According to DFT-LDA, the (100) surface of BaCaZnBi2 (Cmc21) (7.1 Å film) (remark: doubtful: it includes the strain energy of another functional's geometry) has a γ_surf of 0.82 J/m².
At the r2SCAN meta-GGA level, Pd6BBi2(111) (Fm-3m) (14.5 Å thick film) shows a γ_surf of 0.81 J/m².
According to PET-OMat-S (machine-learned potential), SrPd2In(11-20) (P6_3/mmc) (9.2 Å thick film) has a γ_surf of 0.78 J/m².
According to r²SCAN+rVV10, Ba3GeO(100) (Pnma) (15.1 Å thick film) has a γ_surf of 0.58 J/m².
According to DFT (PBEsol), the (001) surface of AuAg2Sn4 (C2/m) (16.6 Å film) has a γ_surf of 0.70 J/m².
At the MEAM (force field) level, Fe3Al2(010) (Fdd2) (12.3 Å thick film) (remark: doubtful: the cells may differ in a second way, such as a distortion that only some of them made, so their differences needn't come from the stated change) shows a γ_surf of 1.89 J/m².
According to DFT (PBEsol), MgFeRhPt(110) (F-43m) (8.6 Å thick film) has a γ_surf of 1.70 J/m².
At the HSE12s level, Sc3Au2Cu(110) (P4/mmm) (7.0 Å thick film) (remark: doubtful: it includes the strain energy of another functional's geometry) shows a γ_surf of 1.31 J/m².
At the SevenNet-0 (machine-learned potential) level, Bi2CuO4(100) (I4/mmm) (3.9 Å thick film) shows a γ_surf of 0.56 J/m².
According to vdW-DF2, the (100) surface of TaNbW6 (Imm2) (7.9 Å film) (remark: doubtful: it includes the strain energy of another functional's geometry) has a γ_surf of 3.34 J/m².
At the DFT (PBEsol) level, the (100) surface of orthorhombic BeSiN2 (Pna21) (12.4 Å film) shows a γ_surf of 2.58 J/m².
According to r²SCAN+SOC, ordered TaW0.5Mo0.5C2(11-20) (P3m1) (5.9 Å thick film) (remark: doubtful: it includes the strain energy of another functional's geometry) has a γ_surf of 3.21 J/m².